First-principles data

Calculations on the B(Si)–Se(Si) pair in Si (charge 0, spin 1/2, about Cs symmetry, nucleus: Si with 3 Si at 2.34 to 2.35 Å and 1 Se at 2.53 Å, with the most spin, mean of 2 alike) with r2SCAN on HSE06 geometries (remark: probably depends on the cell's size; the isotropic part lacks core polarization) yield an isotropic part of the ²⁹Si hyperfine tensor of -33.5 MHz and an anisotropic ²⁹Si hyperfine constant b (A∥ = a + 2b) of -11.9 MHz.

Calculations on the etch step *Al + *NH + HF(g) + H2O(g) → *Al-F + *NH-H + H2O(g) (HF splitting its H-F bond over Al and NH, with H2O as the proton's relay) on AlN(10-10) surface with one terminal Al-F bond per top-layer Al and one terminal N-H bond per top-layer N (lateral cell size: 0.93 nm²) with r2SCAN+rVV10 (remark: the saddle covers only a later part of the step) yield a change Δp in the outward component of the cell's electric dipole moment from the starting surface to the activated complex of 0.42 e Å.

With rev-vdW-DF2 on r2SCAN+rVV10 geometries, we obtain for the reaction Si-H + NH3 → Si-NH2 + H2 of one molecule with one Si-H bond in hydrogenated amorphous silicon, with 10% H (modelled as H12Si108) (at one 1.5 Å bond picked as typical, with the attacked Si bonded to H at 1.50, Si at 2.35, Si at 2.36 and Si at 2.36 Å, and the leaving H to 1 Si) (remark: the same calculation in r2SCAN+rVV10 missed its lab check on reaction energies; a learned potential made the glass; some cells of the glass have a lower form) an energy of reaction (referenced to the free gas and pristine glass, with the byproduct desorbed to the gas phase, negative when favorable) of 0.03 eV.

Calculations on the C(N)–C(N) pair in c-BN (charge -1, spin 1/2, about C2v symmetry, nucleus: B with 3 N at 1.56 to 1.59 Å and 1 C at 1.61 Å, 1.61 Å from the atom with the most spin, mean of 2 alike) with HSE06 hybrid DFT (remark: in a test radical the isotropic part was over 25% off the all-electron value) yield a boron-11 hyperfine tensor eigenvalue closest to zero of 32.7 MHz, an intermediate-magnitude principal value of the ¹¹B hyperfine tensor of 33.1 MHz, a ¹¹B principal hyperfine component A_zz (largest in magnitude) of 57.7 MHz and a part of the ¹¹B hyperfine constant a_iso due to core-electron spin polarization of -7.02 MHz.

With HSE06 hybrid DFT, we obtain for the Ca(Ga)–v(Ga) pair in beta-Ga2O3 (C2/m) (Ga sites: CN = 4 to O, d_avg = 1.84 Å, and CN = 6 to O, d_avg = 2.00 Å, M = 1 μB (q = +1), 2 μB (q = 0)) (remark: the same atoms are lower as another defect; the spin is unsure; may be a broken-symmetry spin state; the carrier's state changes on the way, so the curve is extrapolated; such barriers missed their lab check, and real ones can be far lower) an electron capture barrier from Marcus theory (initial charge state +1) of 0.71 eV.

With r2SCAN with half a core hole, we obtain for an O atom (neighbours Ga at 2.05 Å (which has 5 O), In at 2.13 Å (4 O), Ga at 2.14 Å (6 O), In at 2.17 Å (6 O)) in amorphous In-Ga oxide (In:Ga = 1:2) (defect-free, quenched sample 1, 1 eV broadening, energy scale calibrated to ZnO's measured peak) (remark: such values missed their lab check; a learned potential made the glass) an O K-edge XANES onset energy at σ = 0.25 Mb of 531.57 eV, a centroid energy of the O K-edge absorption spectrum between 528 and 548 eV of 538.66 eV, an oxygen K-edge absorption peak energy (1st of 3 peaks) of 533.8 eV, an E_peak (O K-edge XAS, 2nd of 3 peaks) of 535.4 eV and an energy of the 3rd of 3 absorption maxima at the oxygen K edge of 538.8 eV.

With LC-ωPBE-D3(BJ)/SMD//B3LYP-D4, we obtain for Si-O cleavage in Si(CH2CH2CF3)(OH)2-OSiH3, a model cluster for a low-k film or a monolayer of silane, by HF(aq) accompanied by H3O⁺ (microsolvated by 3 additional H2O, c(preassociated etchant) = 1 mol/L, associative path) (remark: this method missed its lab check; the change with temperature is unreliable) a log10(k_Eyring/s⁻¹) per bond at 80 °C with 1 mol/L pre-associated etchant of -0.3.

Calculations on the band of the torsion of OH bonded to Si (one mode per cell) at the reacting site before the step Hf-O-H* + AlMe3 → Hf-O-AlMe2* + CH4 (earlier: HfCl4 binds at O-H and loses Cl as HCl, then H2O replaces the grafted group's Cl with OH, releasing HCl (three times)) on hydroxylated α-cristobalite SiO2(101) (single silanols, 4.9 OH/nm²) (slab model with a cell area of 1.6 nm²) with r2SCAN+rVV10 (remark: not checked against measurements) yield an integrated IR absorption intensity per cell, polarised along the surface normal of 19 km/mol.

With r2SCAN with semicore states, we obtain for an In atom (bonded to 6 O at 2.09 to 2.31 Å) in amorphous In-Zn oxide (In:Zn = 1:1) (defect-free, quenched sample 7) (remark: such values missed their lab check, which had only other elements; a learned potential made the glass) a ¹¹⁵In NQCC (C_Q) of 145 MHz.

Calculations on the gas-phase protolysis Ru(C2H5)Cp(CO)2 + CH3CH2OH → Ru(CH3CH2O)Cp(CO)2 + C2H6 with ωB97X-D3(BJ) yield a first reactant's reacting Ru–C bond length of 2.13 angstrom, a Mayer bond order of the reacting Ru-C bond in the first reactant of 0.91, a q_Hirshfeld(Ru) in the first reactant of 0.33 e, a length of the reacting H–O bond in the second reactant of 0.96 angstrom and a Mayer bond order in reactant 2 of the H–O bond involved in the reaction of 0.98.

Calculations on the gas-phase dissociative ionization e⁻ + V(NtBu)Cl3 → VCl3 + NtBu⁺ (rearranged) + 2 e⁻ with B2GP-PLYP-D3(BJ)//ωB97X-D3(BJ) (remark: not checked against measurements; the double hybrid and the other functionals disagree) yield a reaction threshold energy from thermochemistry at 0 K of 11.24 eV.

With rev-vdW-DF2//r2SCAN+rVV10, we obtain for SiHMe3 adsorbed on bare monoclinic HfO2(001) (coverage 0.95 per nm², reacted: split into SiC3H9 (on Hf and O) and H (on Hf), 1 Si-H bond opened) (remark: not checked against measurements; the surface is metastable, as it has a lower form; other products may be lower) a reactive adsorption energy from the gas (negative if exothermic) of -1.90 eV.

Calculations on a substrate-free ZrO2 film with a thickness of 6 cation layers, cut parallel to the (100) plane of the polar Pca21 crystal (polarization along c, NH3 adsorbed on both sides, 2 per side per 26 Å² surface cell) with PBEsol on r2SCAN+rVV10 geometries (remark: not checked against measurements; the bare film is only metastable) yield a ΔE_ads per NH3 vs. the bare slab (exothermic if negative) of -0.841 eV.

Calculations on the oxidation of the Ge–Si bond in the SiGe cluster model GeH(OH)2-SiH3 by H2O2 in aqueous solution (3 further explicit waters, etchant at 1 mol/L, a second alternative to the lowest path found, multistep oxidation) with LC-ωPBE-D3(BJ)/SMD//B3LYP-D4 (remark: this method missed its lab check; rough, as a constrained structure stands in for a saddle; ωB97M-V's barriers for Ge and SiGe are far above those from measured etch rates) yield a ΔG‡ at 25 °C (maximum rise in G from the reactants or any prior minimum) of 118.9 kJ mol⁻¹.

With r2SCAN meta-GGA, we obtain for Ca on Zr's site in Zr (P63/mmc) an atomic magnetic moment of calcium of 0 Bohr magnetons, a relaxation volume of 6.7 Å^3 and a shortest Ca-Zr interatomic distance of 3.25 angstrom.

With LAK on r2SCAN geometries, we obtain for an O atom (bonded to 3 In and 1 Zn; 2.90 Å from the defect) at interstitial H (charge -1; as H on metal; nearest metals In at 1.9 Å, In at 2.0 Å, In at 2.2 Å, In at 3.0 Å and Zn at 3.3 Å) in amorphous In-Zn oxide (In:Zn = 2:1) (remark: such values missed their lab check; a learned potential made the glass; usually not the lowest form at this charge; includes a lasting rearrangement of the glass) an oxygen-17 quadrupolar coupling C_Q of 0.84 MHz.